Computed values

ordered Hf₀.₅Zr₀.₅O₂ in Pmmn, uniaxial strain ε = +0.5% along [100] by DFT (LDA) → d_max from Zr to its first coordination shell 2.327 angstrom, mean lateral strain ε_lat -0.167 %
Al₅InN₆ in P3m1 by DFT (LDA) → unit-cell parameter a 3.152 angstrom, c lattice constant 15.34 angstrom, density 4.198 g/cm³, nearest-neighbor distance averaged over all atoms 1.895 angstrom, shortest Al–neighbor distance in the first coordination shell 1.865 angstrom, d_max from Al to its first coordination shell 1.909 angstrom
NaSnP in P63mc by HSEsol → calculated lowest direct band-gap energy E_dir 1.882 eV
CdMgTe₃Zn in P3m1 by MS2 → me* 0.12 m₀
NbO₅Ta in C2/m by HSE06@PBE → calculated E_gap 3.70 eV
TaZr in P4/mmm by TPSS → density of states N(E) averaged over approximately EF ± 0.2 eV 1.515 states/eV per atom, average vF 4.239 10⁵ m/s
NbSi₄TiW₂ in Pmm2, uniaxial strain ε = +2% along [010] by DFT-PBEsol → density of states N(E) averaged over approximately EF ± 0.2 eV 0.446 states/eV per atom, strain-induced change in total energy 4.564 meV atom⁻¹, uniaxial tensile stress (negative in compression) 5.172 GPa
CdO₄Sn₂Zn in Pmm2, external pressure of 9 GPa by DFT-r2SCAN → calculated E_gap 0.00 eV
CO₄Si in C222₁, external pressure of 10 GPa by PBE0@PBE → calculated lowest direct band-gap energy E_dir 9.602 eV
AgIr₈La₃ in R3m, +1.5% isotropic strain within the (0001) plane by PET-MAD-S 1.6 (machine-learned potential) → mean atomic volume 19.0 Å³ per atom
ordered CuCl₀.₂₅I₀.₇₅ in Cm, shear strain of +3.6% between the [001] and [010] directions by DFT-PBEsol → calculated lowest direct band-gap energy E_dir 0.743 eV
CdCs₂I₆Sn in P4/m by DFT-PBE → mean atomic volume 46.2 Å³ per atom